Computed values

Compound; Case; Method; ΔE_sub [eV]
D022 TaAl3; Nb substitutional on Ta, 1 in every 9 substituted; r²SCAN; -0.5